DFT results

With r2SCAN meta-GGA, we obtain for the (100) face of Pd2CeSi2 in I4/mmm (4.1 Å film) (remark: doubtful: it includes the strain energy of another functional's geometry) a surface energy γ of 1.54 J/m2.
Calculations on the (110) surface of Ba2HoTaO6 in Fm-3m (11.9 Å film) with GGA-PBEsol yield a total magnetic moment per atom of 0.40 Bohr magnetons per atom.